α-Al2O3 (R-3c), C on Al's site, charge 0, C3 symmetry, local vibrational mode: the only one, 2-fold degenerate / PBEsol at r2SCAN's lattice (remark: its lab check passed, but had no case like this) / harmonic wavenumber: 1074 cm-1